* ordered Hf$_{0.5}$Zr$_{0.5}$S$_{1.25}$Te$_{0.75}$ [Pm], 2D form, thickness of 3 layers: SCAN+rVV10 DOS within ~0.2 eV of E$_F$ 0.098 states/eV per atom
* Al$_2$Rh$_3$W (101) surface [P4/mmm], slab thickness = 11.0 Å: HSE DOS within ~0.2 eV of E$_F$ 0.264 states/eV per atom